Calculated properties

[binary-encounter-Bethe (BEB) theory on G0W0 levels//ωB97X-D3(BJ)] gaseous SiH2(CO), name: carbonyldihydridosilicon (remark: not checked against measurements): electron energy at the peak of the ionisation cross section = 66 eV
[binary-encounter-Bethe (BEB) theory on G0W0 levels//ωB97X-D3(BJ)] gaseous GeMe2(OMe), name: methoxodimethylgermanium (remark: not checked against measurements): electron energy at the peak of the ionisation cross section = 72 eV
[binary-encounter-Bethe (BEB) theory on G0W0 levels//ωB97X-D3(BJ)] gaseous EtCpH, name: 1-ethylcyclopentadiene (remark: not checked against measurements): electron energy at the peak of the ionisation cross section = 72 eV
[binary-encounter-Bethe (BEB) theory on G0W0 levels//ωB97X-D3(BJ)] gaseous Mg(OMe)2, name: dimethoxomagnesium (remark: not checked against measurements): electron energy at the peak of the ionisation cross section = 76 eV
[binary-encounter-Bethe (BEB) theory on G0W0 levels//ωB97X-D3(BJ)] gaseous GeH(CF3), name: hydrido(trifluoromethyl)germanium (remark: not checked against measurements): electron energy at the peak of the ionisation cross section = 92 eV
[binary-encounter-Bethe (BEB) theory on G0W0 levels//ωB97X-D3(BJ)] gaseous Mg(O2CH)2, name: bis(formato)magnesium (remark: not checked against measurements): electron energy at the peak of the ionisation cross section = 91 eV
[binary-encounter-Bethe (BEB) theory on G0W0 levels//ωB97X-D3(BJ)] gaseous GeH3(NH2), name: aminogermane (remark: not checked against measurements): electron energy at the peak of the ionisation cross section = 66 eV
[binary-encounter-Bethe (BEB) theory on G0W0 levels//ωB97X-D3(BJ)] gaseous SnO(OH)2, name: dihydroxooxotin (remark: not checked against measurements): electron energy at the peak of the ionisation cross section = 84 eV
[binary-encounter-Bethe (BEB) theory on G0W0 levels//ωB97X-D3(BJ)] gaseous Te(SiH3)2, name: bis(silyl)tellurium (remark: not checked against measurements): electron energy at the peak of the ionisation cross section = 54 eV
[binary-encounter-Bethe (BEB) theory on G0W0 levels//ωB97X-D3(BJ)] gaseous SiMe2(NCO), name: (isocyanato)dimethylsilicon (remark: not checked against measurements): electron energy at the peak of the ionisation cross section = 75 eV
[binary-encounter-Bethe (BEB) theory on G0W0 levels//ωB97X-D3(BJ)] gaseous P(OEt)2, name: diethoxophosphorus (remark: not checked against measurements): electron energy at the peak of the ionisation cross section = 76 eV
[binary-encounter-Bethe (BEB) theory on G0W0 levels//ωB97X-D3(BJ)] gaseous SbCl3(PMe3), name: trichloro(trimethylphosphine)antimony (remark: not checked against measurements): electron energy at the peak of the ionisation cross section = 65 eV